Computed values

crystal & space group & case & method & remark & result \\
\hline
monoclinic La3YRu4Pb4Si4 & Cm & - & hybrid DFT (HSE06) & - & electronic density of states near the Fermi level (within about 0.4 eV) 0.296 states/eV per atom; energy relative to the composition-weighted average of LaRuPbSi and YRuPbSi in their P21/m forms 5.260 meV/atom \\
tetragonal Zn3Al & I4/mmm & neutral aluminum vacancy, 32-atom cell & DFT (r2SCAN) & - & electronic density of states near the Fermi level (within about 0.4 eV) 0.310 states/eV per atom \\
orthorhombic La5Ge2Sb & Fmmm & lead incorporated on the germanium sublattice (site 2 of 2), 1 in 8 & r2SCAN+rVV10 & - & electronic density of states near the Fermi level (within about 0.4 eV) 1.079 states/eV per atom \\
tetragonal Pt2CuGa & I4/mmm & neutral antisite copper on the platinum sublattice, 32-atom cell & r2SCAN+SOC & - & electronic density of states near the Fermi level (within about 0.4 eV) 0.253 states/eV per atom \\
hexagonal SrPdAg4 & P-6m2 & - & SOGGA & - & electronic density of states near the Fermi level (within about 0.4 eV) 0.303 states/eV per atom \\
hexagonal Ca2Zn3Al & P63/mmc & gold incorporated on the zinc sublattice, 1 in 18 & rev-vdW-DF2 & - & electronic density of states near the Fermi level (within about 0.4 eV) 0.415 states/eV per atom \\
triclinic FePt2Sn4 & P-1 & nickel incorporated on the iron sublattice, 1 in 4 & HISS & - & electronic density of states near the Fermi level (within about 0.4 eV) 0.248 states/eV per atom; spin polarization P close to the Fermi level 1.46 %; total magnetic moment per cell 2.669 Bohr magnetons; largest local spin magnetic moment μ_spin 3.148 Bohr magnetons \\
Ti4MoC5 & R-3m & Zr substituting for Ti (site 1 of 2), 8.33% Zr & r2SCAN+SOC & doubtful: the cells may differ in a second way, such as a distortion that only some of them made, so their differences needn't come from the stated change & electronic density of states near the Fermi level (within about 0.4 eV) 0.243 states/eV per atom \\
monoclinic HfSn7B4N4 & Cm & - & MS0 & - & electronic density of states near the Fermi level (within about 0.4 eV) 0.256 states/eV per atom \\
Sc3PtC & Imma & - & r2SCAN+D3(BJ) & - & electronic density of states near the Fermi level (within about 0.4 eV) 0.783 states/eV per atom \\
tetragonal Hf9TiIn2 & P4/mmm & tantalum incorporated on the hafnium sublattice (site 2 of 4), 1 in 18 & DFT (LDA) & - & electronic density of states near the Fermi level (within about 0.4 eV) 1.117 states/eV per atom \\
monoclinic Pt2Ag3 & P2/m & neutral platinum vacancy (next to 10 Ag and 2 Pt), 40-atom cell & HISS & - & electronic density of states near the Fermi level (within about 0.4 eV) 0.319 states/eV per atom \\
tetragonal Mg9InGa2 & P4/mmm & - & DFT (r2SCAN) & - & electronic density of states near the Fermi level (within about 0.4 eV) 0.370 states/eV per atom \\
NiTa2S6 & - & neutral sulfur vacancy (next to 1 Ni) in a sheet, 27-atom cell & AM05 & - & electronic density of states near the Fermi level (within about 0.4 eV) 0.291 states/eV per atom; spin polarization P close to the Fermi level 0.32 %; largest local spin magnetic moment μ_spin 0.365 Bohr magnetons \\
Hf2Pt9Bi & P4/mmm & neutral Pt vacancy (site 1 of 4), 24-atom cell & hybrid DFT (HSE06) & - & electronic density of states near the Fermi level (within about 0.4 eV) 0.289 states/eV per atom \\
B2 IrAl & Pm-3m & - & vdW-DF3-opt2 & - & electronic density of states near the Fermi level (within about 0.4 eV) 0.399 states/eV per atom \\
trigonal RhZn2Al6 & P31m & neutral antisite zinc on the aluminum sublattice (13-fold site), 27-atom cell & hybrid DFT (HSE06) & - & electronic density of states near the Fermi level (within about 0.4 eV) 0.297 states/eV per atom \\
tetragonal SrCa2Ga2 & I4/mmm & - & r2SCAN+SOC & - & electronic density of states near the Fermi level (within about 0.4 eV) 0.758 states/eV per atom \\
In2Ga2STe3 & Cm & - & DFT-PBEsol & - & electronic density of states near the Fermi level (within about 0.4 eV) 0.389 states/eV per atom \\
monoclinic Hf2TiSe4Te2 & C2/m & - & rev-vdW-DF2 & doubtful & electronic density of states near the Fermi level (within about 0.4 eV) 0.318 states/eV per atom \\
PtNi5Al6 & P4/mmm & neutral Al vacancy (site 2 of 3), 48-atom cell & hybrid DFT (HSE06) & - & electronic density of states near the Fermi level (within about 0.4 eV) 0.280 states/eV per atom \\
D022 VAl3 & I4/mmm & cerium incorporated on the vanadium sublattice, 1 in 9 & DFT-PBEsol & - & electronic density of states near the Fermi level (within about 0.4 eV) 0.655 states/eV per atom; spin polarization P close to the Fermi level 9.90 % \\
cubic AuCu4Sn & F-43m & - & r2SCAN-L & - & electronic density of states near the Fermi level (within about 0.4 eV) 0.373 states/eV per atom \\
trigonal Hf3ZrBi2P2 & P3m1 & - & MGGAC & - & electronic density of states near the Fermi level (within about 0.4 eV) 0.293 states/eV per atom \\
tetragonal CaCoMnGe2 & I-4m2 & lead incorporated on the germanium sublattice, 1 in 10 & DFT (r2SCAN) & doubtful & electronic density of states near the Fermi level (within about 0.4 eV) 0.423 states/eV per atom; spin polarization P close to the Fermi level 16.55 %; total magnetic moment per cell 11.53 Bohr magnetons; largest local spin magnetic moment μ_spin 3.576 Bohr magnetons \\
trigonal Y3IrPd2Al3 & P31m & gold incorporated on the palladium sublattice, 1 in 6 & DFT (r2SCAN) & doubtful: the average over energy may be far from the value at the Fermi level itself, and can even change the other way & electronic density of states near the Fermi level (within about 0.4 eV) 0.649 states/eV per atom \\
Ti7Sn4 & C2/m & - & DFT-PBEsol & - & electronic density of states near the Fermi level (within about 0.4 eV) 1.028 states/eV per atom \\
Mg3Y3PtSi2 & P31m & - & DFT (r2SCAN) & - & electronic density of states near the Fermi level (within about 0.4 eV) 0.335 states/eV per atom \\
tetragonal Mg2La3Ag & P4/mmm & - & WC & - & electronic density of states near the Fermi level (within about 0.4 eV) 1.047 states/eV per atom \\
cubic NiInSn & F-43m & - & TM & - & electronic density of states near the Fermi level (within about 0.4 eV) 0.399 states/eV per atom \\
orthorhombic ZrTiPt2Si2 & Pmc21 & nickel incorporated on the platinum sublattice (next to 2 Pt, 4 Si, 4 Ti and 2 Zr), 1 in 8 & hybrid DFT (HSE06) & doubtful: the average over energy may be far from the value at the Fermi level itself, and can even change the other way & electronic density of states near the Fermi level (within about 0.4 eV) 0.186 states/eV per atom \\
monoclinic Y6SbTe3S2 & C2/m & neutral yttrium self-interstitial, 36-atom cell & DFT-PBEsol & - & electronic density of states near the Fermi level (within about 0.4 eV) 0.452 states/eV per atom \\